Computed values

Within MACE-MPA-0 (machine-learned potential), Pb2ZrGeO6 [Amm2, orthorhombic] is found to have an E_f of -2.07 eV per atom.
Within DFT-r2SCAN, In5Ga3Se8 [P3m1, trigonal] (remark: doubtful: it includes the strain energy of another functional's geometry) is found to have an E_f of -0.66 eV per atom.